Simulation summary

- Sc(acac)3 adsorbed on Al/Sc-terminated Al3Sc(111) precovered with 1.5 acac per nm², 2.03 nm² cell, acac: acetylacetonate: rev-vdW-DF2 d_max(Sc-O) within the adsorbate 2.25 Å, d_max(C-O) within the adsorbate 1.48 Å